When Mn2PdCdSb2 [R3m] is calculated with PBEsol (remark: not the ground state), the formation enthalpy is 0.17 eV atom⁻¹.

When ordered Cd₀.₂₅Zn₀.₇₅S [#156] is calculated with SevenNet-0 (machine-learned potential), the formation enthalpy is -0.75 eV atom⁻¹.

When RbFeGe₃O₈ [#5] is calculated with PBE+U, the formation enthalpy is -2.06 eV atom⁻¹.

When Nb₃MoS₇Se [#156] is calculated with revPBE (remark: doubtful: it includes the strain energy of another functional's geometry), the formation enthalpy is -1.01 eV atom⁻¹.